Computed values

aqueous cleavage of the Si-O bond of Si(CH(CH3)2)(OH)2-OSiH3 (a cluster model of a low-k film or a silane's monolayer) by F⁻, 3 further explicit waters, etchant at 1 mol/L, associative path
functional: ωB97M-V/SMD//B3LYP-D4
remark: this method missed its lab check
complexation free energy at 25 °C (reactant complex minus separated reactants): 20.8 kJ mol⁻¹
activation free energy from the separated reactants to the first transition state (Si–F bond formation) at 25 °C: 51.5 kJ mol⁻¹
G_rel of the intermediate (adduct, 25 °C, separated reactants as reference): 48.4 kJ mol⁻¹
Gibbs free energy of TS2 (Si–O bond cleavage) relative to the separated reactants at 25 °C: 70.5 kJ mol⁻¹
free energy of the product complex with respect to the isolated reactants at 25 °C: 37.8 kJ mol⁻¹

the aqueous cleavage of the Si-Ge bond of Si(GeH3)(OH)2-GeH3 (a cluster model of SiGe) by two HF, 3 further explicit waters, etchant at 1 mol/L, its parts already together, associative path
functional: r²SCAN-D4/SMD//B3LYP-D4
remark: this method missed its lab check
complexation free energy at 25 °C (reactant complex minus separated reactants): 18.6 kJ mol⁻¹
activation free energy from the separated reactants to the first transition state (Si–F bond formation) at 25 °C: 57.5 kJ mol⁻¹
relative Gibbs energy of intermediate 1 (adduct, 25 °C, separated reactants = 0): 45.5 kJ mol⁻¹
Gibbs free energy of TS2 (Si–Ge bond cleavage) relative to the separated reactants at 25 °C: 58.6 kJ mol⁻¹
ΔG(separated reactants → Int2) at 25 °C, with the bond cleaved and a new substituent on the central atom: 35.1 kJ mol⁻¹
G_rel of the 3rd TS (2 H transfers, T = 25 °C, separated reactants as reference): 35.0 kJ mol⁻¹

cleavage of the Si–O bond by aqueous F⁻ in the Si(OSiH3)(OH)F-OSiH3 cluster model of SiO2, 3 further explicit waters, etchant at 1 mol/L, associative path
functional: r²SCAN-D4/SMD//B3LYP-D4
remark: this method missed its lab check
complexation free energy at 25 °C (reactant complex minus separated reactants): 8.3 kJ mol⁻¹
activation free energy from the separated reactants to the first transition state (Si–F bond formation) at 25 °C: 20.5 kJ mol⁻¹
G_rel of the intermediate (adduct, 25 °C, separated reactants as reference): -1.6 kJ mol⁻¹
Gibbs free energy of TS2 (Si–O bond cleavage) relative to the separated reactants at 25 °C: 55.7 kJ mol⁻¹
free energy of the product complex with respect to the isolated reactants at 25 °C: 10.5 kJ mol⁻¹

aqueous-phase reaction SiH2(OH)-Si(SiH3)2GeH3 + OH⁻ (Si–Si cleavage, SiGe cluster model), 3 further explicit waters, etchant at 1 mol/L, associative path
functional: LC-ωPBE-D3(BJ)/SMD//B3LYP-D4
remark: this method missed its lab check
complexation free energy at 25 °C (reactant complex minus separated reactants): -9.3 kJ mol⁻¹
activation free energy from the separated reactants to the first transition state (Si–O bond formation) at 25 °C: 49.3 kJ mol⁻¹
relative Gibbs energy of intermediate 1 (adduct, 25 °C, separated reactants = 0): 16.4 kJ mol⁻¹
free energy of the Si–Si cleavage transition state TS2 at 25 °C relative to the reactants at infinite separation: 21.7 kJ mol⁻¹
ΔG(separated reactants → Int2) at 25 °C, with the bond cleaved and a new substituent on the central atom: -16.1 kJ mol⁻¹
Gibbs free energy of TS3 (H transfer) relative to the separated reactants at 25 °C: -1.0 kJ mol⁻¹

Si–Ge bond cleavage in SiH2(OH)-Ge(SiH3)3 (a cluster model of SiGe) by OH⁻ in aqueous solution, 3 further explicit waters, etchant at 1 mol/L, direct path with no adduct
functional: LC-ωPBE-D3(BJ)/SMD//B3LYP-D4
remark: this method missed its lab check
complexation free energy at 25 °C (reactant complex minus separated reactants): -11.5 kJ mol⁻¹
ΔG‡(TS1) from separated reactants for Si–O formation, Si–Ge cleavage and H transfer at 25 °C: 54.1 kJ mol⁻¹
ΔG(separated reactants → intermediate) at 25 °C, with the bond cleaved and a new substituent on the central atom: -35.1 kJ mol⁻¹
TS2 free energy referenced to the free reactants (H-transfer step, T = 25 °C): -7.3 kJ mol⁻¹
free energy of the product complex with respect to the isolated reactants at 25 °C: -69.1 kJ mol⁻¹

aqueous-phase silicon–oxygen bond scission by HF with H3O⁺ participation in silicon oxynitride modeled as the SiF3-OSi(NH2)3 cluster, 3 further explicit waters, etchant at 1 mol/L, its parts already together, associative path
functional: ωB97M-V/SMD//B3LYP-D4
remark: this method missed its lab check
complexation free energy at 25 °C (reactant complex minus separated reactants): -21.8 kJ mol⁻¹
relative Gibbs energy of TS1 (Si-F bond forming and H transfer, 25 °C, separated reactants taken as zero): -15.6 kJ mol⁻¹
relative Gibbs energy of intermediate 1 (adduct, 25 °C, separated reactants = 0): -64.7 kJ mol⁻¹
G_rel(TS2) at 25 °C (Si–O bond making, isolated reactants = 0): -41.6 kJ mol⁻¹
relative Gibbs energy of the adduct INT2 (25 °C, separated reactants as zero): -75.4 kJ mol⁻¹
Int3 adduct free energy vs. free reactants (25 °C): -43.6 kJ mol⁻¹

In–O bond cleavage in the indium silicate cluster model [In(OH)3–OSi(OH)3]⁻ by aqueous HCl, 3 further explicit waters, etchant at 1 mol/L, its parts already together, a path on which the metal first binds the new group
functional: LC-ωPBE-D3(BJ)/SMD//B3LYP-D4
remark: this method missed its lab check; includes the metal's uptake of water; the metal may hold too few waters; forms with a further bridge, which can be much lower, were left out
complexation free energy at 25 °C (reactant complex minus separated reactants): -48.8 kJ mol⁻¹
activation free energy from the separated reactants to the first transition state (In–Cl bond formation) at 25 °C: -38.0 kJ mol⁻¹
ΔG(INT1) at 25 °C relative to separated reactants (scissile bond intact, incoming non-water ligand coordinated to the metal): -66.7 kJ mol⁻¹
ΔG‡ of TS2 (2 H transfers) measured from the separated reactants at 25 °C: -35.2 kJ mol⁻¹
relative free energy of the bond-intact second intermediate bearing a new non-aqua ligand on the metal (25 °C, sum of isolated reactants set to zero): -54.2 kJ mol⁻¹
TS3 free energy vs. free reactants (In-O bond rupture, 25 °C): -48.8 kJ mol⁻¹

H2O2-mediated oxidation of the SiGe model compound SiH(GeH3)2–H at the Si–H bond in water, 3 further explicit waters, etchant at 1 mol/L, multistep oxidation
functional: r²SCAN-D4/SMD//B3LYP-D4
remark: this method missed its lab check
complexation free energy at 25 °C (reactant complex minus separated reactants): 27.4 kJ mol⁻¹
G_rel of the intermediate (adduct, 25 °C, separated reactants as reference): 88.8 kJ mol⁻¹
free energy of the second transition state (formation of the H-O bond with cleavage of the Si-H and O-O bonds) with respect to the isolated reactants at 25 °C: 100.6 kJ mol⁻¹
free energy of the product complex with respect to the isolated reactants at 25 °C: -390.6 kJ mol⁻¹

neutral Si–N bond hydrolysis in Si(NH2)3–NHBH2 (SiBN cluster model) in water, 3 further explicit waters, in pure water, associative path
functional: ωB97M-V/SMD//B3LYP-D4
remark: this method missed its lab check
complexation free energy at 25 °C (reactant complex minus separated reactants): 14.7 kJ mol⁻¹
activation free energy from the separated reactants to the first transition state (Si–O bond formation) at 25 °C: 78.4 kJ mol⁻¹
relative Gibbs energy of intermediate 1 (adduct, 25 °C, separated reactants = 0): -9.2 kJ mol⁻¹
Gibbs free energy ΔG at 25 °C of the second transition state, in which the Si–O bond forms and hydrogen is transferred, referenced to infinitely separated reactants: 73.0 kJ mol⁻¹
relative Gibbs energy of the adduct INT2 (25 °C, separated reactants as zero): -9.9 kJ mol⁻¹
Gibbs free energy change from the isolated reactants to the third transition state (coupled Si-N cleavage and H transfer) at 25 °C: 67.5 kJ mol⁻¹

aqueous reaction Si(OH)2NH(SiH2NH) (ring cluster model of silicon nitride) + HF2⁻ with Si–N cleavage at Si(OH)2-NH, 3 further explicit waters, etchant at 1 mol/L, associative path
functional: r²SCAN-D4/SMD//B3LYP-D4
remark: this method missed its lab check
complexation free energy at 25 °C (reactant complex minus separated reactants): 7.6 kJ mol⁻¹
activation free energy from the separated reactants to the first transition state (Si–F bond formation) at 25 °C: 31.8 kJ mol⁻¹
G_rel of the intermediate (adduct, 25 °C, separated reactants as reference): -73.0 kJ mol⁻¹
Gibbs free energy of TS2 (Si–N bond cleavage) relative to the separated reactants at 25 °C: -58.5 kJ mol⁻¹
free energy of the product complex with respect to the isolated reactants at 25 °C: -118.6 kJ mol⁻¹

the aqueous cleavage of the Si-Br bond of Si(SiH3)3-Br (a cluster model of silicon after a halogen's etch) by HO2⁻ (keeping its O-O bond), 3 further explicit waters, etchant at 1 mol/L, associative path
functional: LC-ωPBE-D3(BJ)/SMD//B3LYP-D4
remark: this method missed its lab check
complexation free energy at 25 °C (reactant complex minus separated reactants): 35.4 kJ mol⁻¹
G_rel of the intermediate (adduct, 25 °C, separated reactants as reference): 5.7 kJ mol⁻¹
Gibbs free energy ΔG at 25 °C of the second transition state, in which the Si–Br bond breaks and H is transferred, referenced to infinitely separated reactants: 11.5 kJ mol⁻¹
free energy of the product complex with respect to the isolated reactants at 25 °C: -57.9 kJ mol⁻¹

OH⁻ attack on Si(SiH3)2(OH)-H (a cluster representing silicon) with Si–H cleavage in water, 3 further explicit waters, etchant at 1 mol/L, associative path
functional: ωB97M-V/SMD//B3LYP-D4
remark: this method missed its lab check
complexation free energy at 25 °C (reactant complex minus separated reactants): -13.5 kJ mol⁻¹
activation free energy from the separated reactants to the first transition state (Si–O bond formation) at 25 °C: 38.5 kJ mol⁻¹
G_rel of the intermediate (adduct, 25 °C, separated reactants as reference): 11.8 kJ mol⁻¹
G_rel of TS2 (Si-H scission, 2 H transfers, T = 25 °C, isolated reactants as zero): 38.2 kJ mol⁻¹
free energy of the product complex with respect to the isolated reactants at 25 °C: -84.6 kJ mol⁻¹

the aqueous cleavage of the Si-O bond of Si(OSiH3)(OH)F-OSiH3 (a cluster model of SiO2) by water (helped by H3PO4), 3 further explicit waters, etchant at 1 mol/L, associative path
functional: PBE0-D3(BJ)/SMD//B3LYP-D4
remark: this method missed its lab check
complexation free energy at 25 °C (reactant complex minus separated reactants): 15.5 kJ mol⁻¹
activation free energy from the separated reactants to the first transition state (Si–O bond formation) at 25 °C: 64.9 kJ mol⁻¹
relative Gibbs energy of intermediate 1 (adduct, 25 °C, separated reactants = 0): 41.2 kJ mol⁻¹
TS2 free energy referenced to the free reactants (H-transfer step, T = 25 °C): 52.3 kJ mol⁻¹
relative Gibbs energy of the adduct INT2 (25 °C, separated reactants as zero): 48.6 kJ mol⁻¹
Int3 adduct free energy vs. free reactants (25 °C): 56.2 kJ mol⁻¹

the aqueous cleavage of the Ge-H bond of GeH2(SiH3)-H (a cluster model of SiGe) by OH⁻, 3 further explicit waters, etchant at 1 mol/L, direct path with no adduct
functional: PBE0-D3(BJ)/SMD//B3LYP-D4
remark: this method missed its lab check
complexation free energy at 25 °C (reactant complex minus separated reactants): 28.6 kJ mol⁻¹
ΔG(separated reactants → intermediate) at 25 °C, with the bond cleaved and a new substituent on the central atom: 112.5 kJ mol⁻¹
TS2 free energy referenced to the free reactants (H-transfer step, T = 25 °C): 114.2 kJ mol⁻¹
free energy of the product complex with respect to the isolated reactants at 25 °C: 26.6 kJ mol⁻¹

In–Sb bond oxidation in In(OH)2(H2O)-SbH2 (InSb cluster model) by aqueous H2O2, 3 further explicit waters, etchant at 1 mol/L, multistep oxidation
functional: PBE0-D3(BJ)/SMD//B3LYP-D4
remark: this method missed its lab check; includes the metal's uptake of water; the metal may hold too few waters
complexation free energy at 25 °C (reactant complex minus separated reactants): -15.5 kJ mol⁻¹
Gibbs energy change at 25 °C on going from the separated reactants to transition state 1 (In-O formation accompanied by 2 H transfers): 12.9 kJ mol⁻¹
free energy at 25 °C of the intermediate with the bond unbroken and a new non-aqua ligand on the metal centre, relative to the isolated reactants: -9.6 kJ mol⁻¹
Gibbs free energy change from the free reactants to the second transition state (Sb–O bond forms as the In–Sb and O–O bonds break and hydrogen is transferred) at 25 °C: 87.6 kJ mol⁻¹
free energy of the product complex with respect to the isolated reactants at 25 °C: -277.9 kJ mol⁻¹

reaction in water of the OH⁻ anion with the silicon nitride model compound Si(OH)3-N(SiH3)2 to break the Si–N bond, 3 further explicit waters, etchant at 1 mol/L, associative path
functional: ωB97M-V/SMD//B3LYP-D4
remark: this method missed its lab check
complexation free energy at 25 °C (reactant complex minus separated reactants): -18.4 kJ mol⁻¹
relative Gibbs energy of TS1 (Si-O bond forming and H transfer, 25 °C, separated reactants taken as zero): 43.8 kJ mol⁻¹
G_rel of the intermediate (adduct, 25 °C, separated reactants as reference): 13.6 kJ mol⁻¹
Gibbs free energy ΔG at 25 °C of the second transition state, in which the Si–N bond breaks and H is transferred, referenced to infinitely separated reactants: 50.2 kJ mol⁻¹
free energy of the product complex with respect to the isolated reactants at 25 °C: -35.6 kJ mol⁻¹

aqueous-phase scission of the yttrium–oxygen bond in YCl2(H2O)-OY(OH)2(H2O) (a molecular model for Y2O3) by HF, 3 further explicit waters, etchant at 1 mol/L, a path on which the metal first binds the new group
functional: r²SCAN-D4/SMD//B3LYP-D4
remark: this method missed its lab check; includes the metal's uptake of water; the metal may hold too few waters; forms with a further bridge, which can be much lower, were left out
complexation free energy at 25 °C (reactant complex minus separated reactants): -110.4 kJ mol⁻¹
activation free energy from the separated reactants to the first transition state (Y–F bond formation) at 25 °C: -90.1 kJ mol⁻¹
ΔG(INT1) at 25 °C relative to separated reactants (scissile bond intact, incoming non-water ligand coordinated to the metal): -128.1 kJ mol⁻¹
ΔG‡ of TS2 (2 H transfers) measured from the separated reactants at 25 °C: -99.7 kJ mol⁻¹
relative free energy of the bond-intact second intermediate bearing a new non-aqua ligand on the metal (25 °C, sum of isolated reactants set to zero): -93.0 kJ mol⁻¹
TS3 free energy vs. free reactants (Y-O bond rupture, 25 °C): -89.5 kJ mol⁻¹

cleavage of the Hf–O bond by aqueous F⁻ in the Hf(OH)3-OHf(OH)3 cluster model of HfO2, 1 further explicit water, etchant at 1 mol/L, a path on which the metal first binds the new group
functional: r²SCAN-D4/SMD//B3LYP-D4
remark: this method missed its lab check; includes the metal's uptake of water; the metal may hold too few waters; with so few waters the separated reactants lie too high, so the etchant seems too reactive; forms with a further bridge, which can be much lower, were left out
complexation free energy at 25 °C (reactant complex minus separated reactants): -44.3 kJ mol⁻¹
activation free energy from the separated reactants to the first transition state (Hf–F bond formation) at 25 °C: -39.0 kJ mol⁻¹
ΔG(INT1) at 25 °C relative to separated reactants (scissile bond intact, incoming non-water ligand coordinated to the metal): -106.1 kJ mol⁻¹
TS2 free energy referenced to the free reactants (H-transfer step, T = 25 °C): -55.1 kJ mol⁻¹
relative free energy of the bond-intact second intermediate bearing a new non-aqua ligand on the metal (25 °C, sum of isolated reactants set to zero): -104.8 kJ mol⁻¹
TS3 free energy vs. free reactants (Hf-O bond rupture, 25 °C): -46.0 kJ mol⁻¹

Ge–Si bond oxidation by peracetic acid in water (Ge(GeH3)2(OH)–SiH3 cluster model of SiGe), 3 further explicit waters, etchant at 1 mol/L, multistep oxidation
functional: PBE0-D3(BJ)/SMD//B3LYP-D4
remark: this method missed its lab check
complexation free energy at 25 °C (reactant complex minus separated reactants): 12.8 kJ mol⁻¹
Gibbs free energy of the intermediate (bond intact) relative to the separated reactants at 25 °C: 51.7 kJ mol⁻¹
Gibbs energy of the second transition state relative to the separated reactants (Ge-O forms, Ge-Si breaks and O-O breaks, 25 °C): 59.0 kJ/mol
free energy of the product complex with respect to the isolated reactants at 25 °C: -413.2 kJ mol⁻¹

the aqueous cleavage of the Si-O bond of Si(CH3)(OH)2-OSi(OH)3 (a cluster model of a low-k organosilicate) by HF2⁻, 3 further explicit waters, etchant at 1 mol/L, associative path
functional: PBE0-D3(BJ)/SMD//B3LYP-D4
remark: this method missed its lab check
complexation free energy at 25 °C (reactant complex minus separated reactants): -7.0 kJ mol⁻¹
relative Gibbs energy of TS1 (Si-F bond forming and H transfer, 25 °C, separated reactants taken as zero): 46.0 kJ mol⁻¹
relative Gibbs energy of intermediate 1 (adduct, 25 °C, separated reactants = 0): 42.4 kJ mol⁻¹
relative Gibbs energy of the adduct INT2 (25 °C, separated reactants as zero): 43.7 kJ mol⁻¹
TS3 free energy vs. free reactants (Si-O bond rupture, 25 °C): 47.7 kJ mol⁻¹
free energy of the product complex with respect to the isolated reactants at 25 °C: -1.5 kJ mol⁻¹

cleavage of the Si–N bond of the silicon nitride cluster model Si(NH2)(OH)2-N(SiH3)2 by H3PO4 in aqueous solution, 3 further explicit waters, etchant at 1 mol/L, associative path
functional: ωB97M-V/C-PCM//B3LYP-D4
remark: this method missed its lab check
complexation free energy at 25 °C (reactant complex minus separated reactants): -7.9 kJ mol⁻¹
activation free energy from the separated reactants to the first transition state (Si–O bond formation) at 25 °C: 8.8 kJ mol⁻¹
relative Gibbs energy of intermediate 1 (adduct, 25 °C, separated reactants = 0): -19.6 kJ mol⁻¹
TS2 free energy referenced to the free reactants (H-transfer step, T = 25 °C): 26.5 kJ mol⁻¹
relative Gibbs energy of the adduct INT2 (25 °C, separated reactants as zero): -7.3 kJ mol⁻¹
TS3 free energy vs. free reactants (Si-N bond rupture, 25 °C): 6.2 kJ mol⁻¹

wet chemical oxidation of the Si-Si bond in silicon (cluster model SiH2(OH)-Si(OH)3) by aqueous HO2⁻, 3 further explicit waters, etchant at 1 mol/L, multistep oxidation
functional: LC-ωPBE-D3(BJ)/SMD//B3LYP-D4
remark: this method missed its lab check
complexation free energy at 25 °C (reactant complex minus separated reactants): -17.4 kJ mol⁻¹
relative Gibbs energy of TS1 (Si-O bond forming and H transfer, 25 °C, separated reactants taken as zero): 7.0 kJ mol⁻¹
G_rel of the intermediate (adduct, 25 °C, separated reactants as reference): -8.2 kJ mol⁻¹
free energy of the second transition state (Si–O bond forming, Si–Si and O–O bonds breaking, hydrogen transfer) with respect to the isolated reactants at 25 °C: 36.5 kJ mol⁻¹
free energy of the product complex with respect to the isolated reactants at 25 °C: -585.7 kJ mol⁻¹

the aqueous cleavage of the Zn-O bond of Zn(OH)(H2O)2-OZn(OH)(H2O)2 (a cluster model of an oxide of In, Ga, Zn or Sn, such as IGZO or ITO) by HBr, 3 further explicit waters, etchant at 1 mol/L, its parts already together, a path on which the metal first binds the new group
functional: ωB97M-V/SMD//B3LYP-D4
remark: this method missed its lab check; includes the metal's uptake of water; the metal may hold too few waters; forms with a further bridge, which can be much lower, were left out
complexation free energy at 25 °C (reactant complex minus separated reactants): -63.4 kJ mol⁻¹
Gibbs free energy of the first transition state (Zn-Br bond formation and Zn-O bond cleavage) relative to the separated reactants at 25 °C: -49.7 kJ mol⁻¹
free energy at 25 °C of the intermediate with the bond unbroken and a new non-aqua ligand on the metal centre, relative to the isolated reactants: -87.3 kJ mol⁻¹
Gibbs energy of the second transition state relative to the separated reactants (Zn-O forms and Zn-O breaks, 25 °C): -50.4 kJ/mol
free energy of the product complex with respect to the isolated reactants at 25 °C: -74.4 kJ mol⁻¹

Si(CH3)3–OSiH3 + OH⁻(aq) (Si–O cleavage, low-k SiCOH cluster model), 3 further explicit waters, etchant at 1 mol/L, associative path
functional: PBE0-D3(BJ)/SMD//B3LYP-D4
remark: this method missed its lab check
complexation free energy at 25 °C (reactant complex minus separated reactants): 36.5 kJ mol⁻¹
activation free energy from the separated reactants to the first transition state (Si–O bond formation) at 25 °C: 77.8 kJ mol⁻¹
G_rel of the intermediate (adduct, 25 °C, separated reactants as reference): 74.5 kJ mol⁻¹
Gibbs free energy of TS2 (Si–O bond cleavage) relative to the separated reactants at 25 °C: 76.8 kJ mol⁻¹
free energy of the product complex with respect to the isolated reactants at 25 °C: 1.3 kJ mol⁻¹

aqueous cleavage of the Hf-O bond of Hf(OH)3-OAl(OH)2(H2O) (a cluster model of doped or mixed HfO2) by HF2⁻, 3 further explicit waters, etchant at 1 mol/L, a path on which the metal first binds the new group
functional: PBE0-D3(BJ)/SMD//B3LYP-D4
remark: this method missed its lab check; includes the metal's uptake of water; the metal may hold too few waters; forms with a further bridge, which can be much lower, were left out
complexation free energy at 25 °C (reactant complex minus separated reactants): -53.9 kJ mol⁻¹
activation free energy from the separated reactants to the first transition state (Hf–F bond formation) at 25 °C: -15.2 kJ mol⁻¹
ΔG(INT1) at 25 °C relative to separated reactants (scissile bond intact, incoming non-water ligand coordinated to the metal): -98.8 kJ mol⁻¹
G_rel(TS2) at 25 °C (Hf–F bond making, isolated reactants = 0): -49.4 kJ mol⁻¹
relative free energy of the bond-intact second intermediate bearing a new non-aqua ligand on the metal (25 °C, sum of isolated reactants set to zero): -121.5 kJ mol⁻¹
TS3 free energy vs. free reactants (Hf-O bond rupture, 25 °C): -72.9 kJ mol⁻¹

Si–N bond cleavage in Si(CH3)2(NH2)-NHSiH3 (a cluster model of SiCN) by OH⁻ in aqueous solution, 3 further explicit waters, etchant at 1 mol/L, associative path
functional: ωB97M-V/SMD//B3LYP-D4
remark: this method missed its lab check
complexation free energy at 25 °C (reactant complex minus separated reactants): 32.7 kJ mol⁻¹
activation free energy from the separated reactants to the first transition state (Si–O bond formation) at 25 °C: 70.9 kJ mol⁻¹
G_rel of the intermediate (adduct, 25 °C, separated reactants as reference): 63.7 kJ mol⁻¹
Gibbs free energy ΔG at 25 °C of the second transition state, in which the Si–N bond breaks and H is transferred, referenced to infinitely separated reactants: 85.1 kJ mol⁻¹
free energy of the product complex with respect to the isolated reactants at 25 °C: -13.5 kJ mol⁻¹

reaction of the SnO2 model cluster Sn(OH)3-OSn(OH)3 with two molecules of HF in water that breaks the Sn–O bond, 3 further explicit waters, etchant at 1 mol/L, its parts already together, a path on which the metal first binds the new group
functional: ωB97M-V/SMD//B3LYP-D4
remark: this method missed its lab check; includes the metal's uptake of water; the metal may hold too few waters; forms with a further bridge, which can be much lower, were left out
complexation free energy at 25 °C (reactant complex minus separated reactants): -80.1 kJ mol⁻¹
relative Gibbs energy of TS1 (Sn-F bond forming and H transfer, 25 °C, separated reactants taken as zero): -71.4 kJ mol⁻¹
ΔG(INT1) at 25 °C relative to separated reactants (scissile bond intact, incoming non-water ligand coordinated to the metal): -134.5 kJ mol⁻¹
Gibbs free energy ΔG at 25 °C of the second transition state, in which the Sn–F bond forms and hydrogen is transferred, referenced to infinitely separated reactants: -93.1 kJ mol⁻¹
relative free energy of the bond-intact second intermediate bearing a new non-aqua ligand on the metal (25 °C, sum of isolated reactants set to zero): -161.7 kJ mol⁻¹
TS3 free energy vs. free reactants (Sn-O bond rupture, 25 °C): -98.2 kJ mol⁻¹

wet chemical oxidation of the Si-Si bond in silicon (cluster model SiH(SiH3)F-SiH3) by aqueous HO2⁻, 3 further explicit waters, etchant at 1 mol/L, multistep oxidation
functional: DLPNO-CCSD(T)/CBS//B3LYP-D4 plus ωB97M-V/SMD solvation
remark: this method missed its lab check
complexation free energy at 25 °C (reactant complex minus separated reactants): 16.8 kJ mol⁻¹
relative Gibbs energy of intermediate 1 (adduct, 25 °C, separated reactants = 0): 19.8 kJ mol⁻¹
Gibbs energy of the second transition state relative to the separated reactants (Si-O forms and Si-O breaks, 25 °C): 26.3 kJ/mol
Gibbs energy of the second intermediate relative to the separated reactants (with the bond whole, 25 °C): 9.8 kJ/mol
Gibbs energy of the third transition state relative to the separated reactants (Si-O forms and Si-O breaks, 25 °C): 24.3 kJ/mol
Int3 adduct free energy vs. free reactants (25 °C): -29.1 kJ mol⁻¹

the aqueous cleavage of the Si-Si bond of Si(OH)3-SiH3 (a cluster model of silicon) by water (helped by F⁻), 3 further explicit waters, etchant at 1 mol/L, associative path
functional: ωB97M-V/SMD//B3LYP-D4
remark: this method missed its lab check
complexation free energy at 25 °C (reactant complex minus separated reactants): 8.9 kJ mol⁻¹
activation free energy from the separated reactants to the first transition state (Si–O bond formation) at 25 °C: 57.9 kJ mol⁻¹
relative Gibbs energy of intermediate 1 (adduct, 25 °C, separated reactants = 0): 57.5 kJ mol⁻¹
relative Gibbs free energy of transition state 2 at 25 °C (Si–Si bond cleavage and H transfer, separated reactants taken as zero): 71.9 kJ mol⁻¹
ΔG(separated reactants → Int2) at 25 °C, with the bond cleaved and a new substituent on the central atom: 38.6 kJ mol⁻¹
G_rel of the 3rd TS (3 H transfers, T = 25 °C, separated reactants as reference): 40.0 kJ mol⁻¹

cleavage of the Si–N bond by aqueous F⁻ in the Si(NH2)3-NHBH2 cluster model of SiBN, 3 further explicit waters, etchant at 1 mol/L, associative path
functional: LC-ωPBE-D3(BJ)/SMD//B3LYP-D4
remark: this method missed its lab check
complexation free energy at 25 °C (reactant complex minus separated reactants): 28.8 kJ mol⁻¹
activation free energy from the separated reactants to the first transition state (Si–F bond formation) at 25 °C: 75.0 kJ mol⁻¹
G_rel of the intermediate (adduct, 25 °C, separated reactants as reference): 48.9 kJ mol⁻¹
Gibbs free energy ΔG at 25 °C of the second transition state, in which the Si–N bond breaks and H is transferred, referenced to infinitely separated reactants: 119.1 kJ mol⁻¹
free energy of the product complex with respect to the isolated reactants at 25 °C: -5.7 kJ mol⁻¹

aqueous-phase H2O2 oxidation of the SiH2(SiH3)-SiH3 cluster model of Si at its Si-Si bond, 3 further explicit waters, etchant at 1 mol/L, multistep oxidation
functional: ωB97M-V/C-PCM//B3LYP-D4
remark: this method missed its lab check
complexation free energy at 25 °C (reactant complex minus separated reactants): 38.6 kJ mol⁻¹
Gibbs energy change at 25 °C on going from the separated reactants to transition state 1 (Si-O formation accompanied by 2 H transfers): 118.4 kJ mol⁻¹
Gibbs free energy of the intermediate (bond intact) relative to the separated reactants at 25 °C: 121.7 kJ mol⁻¹
free energy of the second transition state (Si–O bond forming, Si–Si and O–O bonds breaking, hydrogen transfer) with respect to the isolated reactants at 25 °C: 144.3 kJ mol⁻¹
free energy of the product complex with respect to the isolated reactants at 25 °C: -459.4 kJ mol⁻¹

aqueous cleavage of the Si-O bond of Si(OH)3-OCH3 (a cluster model of deposited SiO2) by water, 3 further explicit waters, in pure water, associative path
functional: ωB97M-V/C-PCM//B3LYP-D4
remark: this method missed its lab check
complexation free energy at 25 °C (reactant complex minus separated reactants): 8.7 kJ mol⁻¹
activation free energy from the separated reactants to the first transition state (Si–O bond formation) at 25 °C: 55.6 kJ mol⁻¹
relative Gibbs energy of intermediate 1 (adduct, 25 °C, separated reactants = 0): 56.8 kJ mol⁻¹
ΔG‡ of TS2 (3 H transfers) measured from the separated reactants at 25 °C: 97.8 kJ mol⁻¹
relative Gibbs energy of the adduct INT2 (25 °C, separated reactants as zero): 54.6 kJ mol⁻¹
TS3 free energy vs. free reactants (Si-O bond rupture, 25 °C): 56.8 kJ mol⁻¹